{"compound": "tungsten-doped GeO2 in the rutile (P42/mnm) structure (W on 6.25% of Ge sites, 2.2×10²¹ W atoms per cm³)", "system": "periodic charge-neutral dopants, lattice of the undoped crystal from r2SCAN, site point group mmm, no spin-orbit coupling", "method": "TASK on r2SCAN geometries", "remark": "not checked against measurements; another form is close in energy, and other methods may prefer it; other states lie between the host-like edges", "calculated bandgap from the top of the filled bands to the bottom of the empty bands in the doped cell, on the sampled k-mesh [eV]": 0.476}
{"compound": "In2O3 (Ia-3) with S on 2.08% of the O sites (9.5×10²⁰ cm⁻³)", "system": "periodic array of neutral dopants, at the undoped r2SCAN lattice, no spin-orbit coupling", "method": "HSE06 on r2SCAN geometries", "remark": "not checked against measurements; other states lie between the host-like edges", "calculated bandgap from the top of the filled bands to the bottom of the empty bands in the doped cell, on the sampled k-mesh [eV]": 2.131}